{"compound": "H interstitial in amorphous In-Zn-O (In:Zn = 1:1)", "system": "-1 charge state, Zn–OH–In hydroxyl, d(Zn–O) = 1.98 Å, d(In–O) = 2.24 Å, d(H···O) = 1.58 Å to the next O", "method": "r2SCAN", "remark": "a learned potential made the glass; this method's wavenumbers just missed their lab check", "harmonic O-H stretch wavenumber [cm-1]": 2993, "O-H bond length [Å]": 0.999, "Bader charge of H [e]": 0.60}
{"compound": "ScCl3(a) → ScCl2(a) + Cl(a) on Al3Sc(111)-Al/Sc", "method": "r²SCAN+rVV10//rev-vdW-DF2", "remark": "the same calculation in rev-vdW-DF2 missed its lab check", "activation barrier from the adsorbed reactant [eV]": 0.73, "energy of the transition state relative to the gas-phase reactant [eV]": -2.38}
{"compound": "parallel bilayer of PtS2 on GaS with its upper layer shifted 7/12 of the cell's long diagonal from AbbA AbC stacking", "system": "sites lettered from the bottom, anions in capitals, strained to a common lattice, AbbA BcA is at 1/3", "method": "r²SCAN+rVV10", "remark": "not checked against measurements", "energy relative to AbbA BcA stacking [meV per unit cell]": 10.81, "interlayer spacing between the facing atomic planes [Å]": 3.152, "electrostatic potential step (vacuum above minus below) [mV]": -99.2}
{"compound": "a perfect crystal of bcc Mo", "system": "pulled normal to (114) at 0 K with the lateral lattice held and no shear, in its smallest cell, which allows no slip, tension positive", "method": "RPBE", "normal stress (at 30% strain) [GPa]": 37.1, "normal stress (at 33% strain) [GPa]": 37.0}
{"compound": "zinc-blende InP", "space_group": "F-43m", "system": "interstitial O, neutral, 1e20 defects/cm³", "method": "r²SCAN + T-matrix and Boltzmann transport", "remark": "this method missed its lab check; rough, as an atom is too loosely held to be harmonic", "mean phonon-defect scattering rate from the force-constant change alone (0.5 THz) [ns⁻¹]": 0.042, "mean phonon-defect scattering rate from the force-constant change alone (1 THz) [ns⁻¹]": 44, "mean phonon-defect scattering rate from the force-constant change alone (1.5 THz) [ns⁻¹]": 24, "mean phonon-defect scattering rate from the force-constant change alone (2 THz) [ns⁻¹]": 44, "mean phonon-defect scattering rate from the force-constant change alone (3 THz) [ns⁻¹]": 33}
{"compound": "bare Au(111)", "system": "ordered monolayer of the thiol C12H26S (R-SH → RS* + ½ H2, R = dodecyl), 5.49 molecules per nm², 2 per cell", "method": "rev-vdW-DF2", "remark": "this kind of calculation missed its lab check; without the metal adatoms that real thiolates bind; such changes were mostly too negative; without the herringbone reconstruction", "change in work function on coating [eV]": -1.14}
{"compound": "amorphous InGaO_x (In/Ga = 1/1)", "system": "O atom (bonded to 2 In and 2 Ga; 3.95 Å from the defect) at an O vacancy (charge +2; the missing O was bonded to 1 In and 2 Ga; nearest metals In at 2.1 Å, Ga at 2.2 Å, Ga at 2.3 Å, Ga at 2.7 Å and Ga at 3.2 Å)", "method": "LAK on r²SCAN geometries", "remark": "such values missed their lab check; a learned potential made the glass; includes a lasting rearrangement of the glass", "quadrupole coupling C_Q of ¹⁷O [MHz]": -3.41}
{"compound": "ZnO", "system": "magnesium substitutional on zinc (MgZn), neutral defects, 1 × 10²⁰ cm⁻³, directionally averaged", "method": "HSE06 (partly with r²SCAN force constants) + T-matrix and Boltzmann transport", "remark": "the same calculation in r2SCAN missed its lab check", "lattice thermal conductivity at 200 K [W/(m K)]": 81.4, "lattice thermal conductivity at 400 K [W/(m K)]": 34.4, "lattice thermal conductivity at 600 K [W/(m K)]": 20.9}
{"compound": "gaseous Cr(CO)2⁻", "system": "quartet, anion of: dicarbonylchromium", "method": "r²SCAN-D4//ωB97X-D3(BJ)", "remark": "the doublet is spin-contaminated, so the true gap may differ much; a ground state's spin is unsure", "electronic energy of the doublet relative to the quartet [eV]": 0.18}
{"compound": "F on O's site in amorphous InGaZnO4 (cooled at 270 K/ps)", "system": "at an O site originally bonded to Zn at 1.93 Å, In at 2.06 Å, In at 2.13 Å, Fermi level at the conduction band minimum, against ½F2 and ½O2", "method": "r2SCAN", "remark": "a learned potential made the glass; not checked against measurements; one site in one model", "formation energy (charge +1) [eV]": -1.73}
{"compound": "orthorhombic RbHg2", "space_group": "#74", "system": "r2SCAN-relaxed structure, a < b < c", "method": "PBEsol", "ballistic conductance per area (across the (001) plane) [×10¹⁵ S/m²]": 0.308, "ballistic conductance per area (across the (100) plane) [×10¹⁵ S/m²]": 0.383, "ballistic conductance per area (across the (010) plane) [×10¹⁵ S/m²]": 0.361, "ballistic conductance per area (across the (110) plane) [×10¹⁵ S/m²]": 0.376, "ballistic conductance per area (across the (101) plane) [×10¹⁵ S/m²]": 0.353, "ballistic conductance per area (across the (011) plane) [×10¹⁵ S/m²]": 0.331}
{"compound": "the gas-phase reaction HCOOH → H2O + CO", "method": "RPBE//PBE0-D3(BJ)", "remark": "not checked against measurements", "reaction enthalpy at 298 K [kJ/mol]": 43.7}
{"compound": "HfO2 (polar orthorhombic, Pca2_1) co-doped with Al on 6.25% and Sc on 6.25% of cation sites, with charge-compensating vacancies on 3.12% of the O sublattice", "system": "0 GPa, Hf28Al2Sc2O62 quasirandom supercell, single configuration", "method": "LDA", "remark": "not checked against measurements; the polar phase is strongly distorted", "mean optical permittivity": 5.01}
{"compound": "MgO", "system": "vanadium substitutional on magnesium, neutral charge state, spin moment 3 μB, defect density 1×10²⁰ cm⁻³, within the RTA at 300 K", "method": "r²SCAN + T-matrix and Boltzmann transport", "remark": "this method missed its lab check; leaves out scattering by the defect's spin or reorientation", "phonon frequency (below which 50% of the heat is carried) [THz]": 6.2, "phonon mean free path (below which 50% of the heat is carried) [nm]": 35}
{"compound": "gas-phase ion-pair formation e⁻ + (SiMe2OMe)2O → CH3OSi(CH3)OSi(CH3)2OCH3⁺ (rearranged) + CH3⁻ + e⁻", "system": "parent molecule: 1,3-dimethoxytetramethyldisiloxane", "method": "r²SCAN-D4//ωB97X-D3(BJ)", "remark": "not checked against measurements", "thermochemical threshold energy at 0 K [eV]": 8.75}
{"compound": "a-HfO2 with an OH site density of 6.7 sites/nm²", "system": "tetrakis(ethylmethylamido)hafnium adsorbed on a full inhibitor layer of acetylacetone (enol) (bound by Hacac + OH* → C5H7O2* + H2O; 3.3 per nm²), supercell area of 1.19 nm²", "method": "ωB97M-V//r²SCAN+rVV10", "remark": "not checked against measurements; crowded by its periodic images; one patch of a glass that a learned potential made", "molecular adsorption energy (negative if bound) [eV]": -0.87}
{"compound": "monoclinic HfZrO4", "space_group": "#7", "system": "oxygen self-interstitial (O_{i}), polar orthorhombic phase, Hf and Zr in alternate (001) planes, charge +1, spin 1/2, about C1 symmetry, nucleus: Zr with 7 O at 2.03 to 2.28 Å, 4.57 Å from the atom with the most spin", "method": "HSE06", "remark": "this charge is never the stable one; the isotropic part lacks core polarization", "axial ⁹¹Zr hyperfine coupling b (A∥ = a + 2b) [MHz]": -0.71}
{"compound": "the gas-phase ion-pair formation e⁻ + SnH3Ph → SnH3⁻ + Ph⁺ + e⁻", "method": "ωB97M-V//ωB97X-D3(BJ)", "remark": "not checked against measurements", "thermochemical threshold energy at 0 K [eV]": 9.52}
{"compound": "gas-phase dissociation PhCN⁻ → Ph + CN⁻", "system": "parent molecule: benzonitrile", "method": "ωB97M-V//ωB97X-D3(BJ)", "remark": "not checked against measurements", "dissociation energy at 0 K [eV]": 1.93}
{"compound": "atomic Br adsorbed on Si-terminated ZrSi2(021) (axes c < a < b)", "method": "optB88-vdW//rev-vdW-DF2", "remark": "the same calculation in rev-vdW-DF2 missed its lab check", "adsorption energy (negative if bound) [eV]": -3.44, "formation energy (against HBr(g) and H2(g)) [eV]": -1.82}
{"compound": "amorphous Ta2O5 with 4.7 OH per nm²", "system": "(dimethylamino)trimethylsilane adsorbed, 1.27 nm² cell", "method": "optB88-vdW//r²SCAN+rVV10", "remark": "not checked against measurements; one patch of a glass that a learned potential made; the slab has a lower form", "molecular adsorption energy (negative if bound) [eV]": -1.40}
{"compound": "cleavage of the Si–Ge bond by aqueous HF2⁻ in the SiH2(GeH3)-GeH3 cluster model of SiGe", "system": "associative pathway, 3 additional explicit waters, etchant concentration 1 mol/L", "method": "ωB97M-V/SMD//B3LYP-D4", "remark": "this method missed its lab check", "electronic energy of the reactant complex relative to the separated reactants [kJ/mol]": -23.7, "electronic energy of the first transition state relative to the separated reactants (Si-F forms) [kJ/mol]": 2.8, "electronic energy of the first intermediate relative to the separated reactants (adduct) [kJ/mol]": 0.9, "electronic energy of the second intermediate relative to the separated reactants (with the bond broken and a new group on the center) [kJ/mol]": 21.8, "electronic energy of the third transition state relative to the separated reactants (Si-F forms and H transfer) [kJ/mol]": 23.5, "electronic energy of the third intermediate relative to the separated reactants (with the bond broken and a new group on the center) [kJ/mol]": 12.2}
{"compound": "alpha-Al2O3", "system": "silicon substitutional on oxygen (SiO)", "method": "DD-RSH-CAM", "zero phonon line (hole capture at charge +3) [eV]": 5.66, "relaxation energy (hole capture at charge +3) [eV]": 1.51, "mean phonon energy (hole capture at charge +3) [meV]": 86, "lower bound on the Huang Rhys factor (hole capture at charge +3)": 17.6, "classical barrier to nonradiative capture (hole capture at charge +3) [eV]": 2.85, "emission peak if radiative (hole capture at charge +3) [eV]": 4.15}
{"compound": "Si44N62H26 model of a-SiN:H with 20% hydrogen content", "system": "reaction Si-N + NH3 → Si-NH2 + H-N of one molecule with one Si-N bond, at the TS geometry, for one 1.75 Å bond chosen as representative, with 4 N around the Si under attack and 3 Si around the leaving N, at 116° and 125° to the bond", "method": "r²SCAN+rVV10", "remark": "the glass is a bond-switching model; the attacked bond doesn't fully break", "imaginary wavenumber with the rest of the glass held still [cm-1]": 1401, "distance from the attacked Si to the leaving N [Å]": 1.89, "distance from the attacked Si to the molecule's N [Å]": 2.00, "distance from the molecule's N to the transferred H [Å]": 1.44, "distance from the leaving N to the transferred H [Å]": 1.25}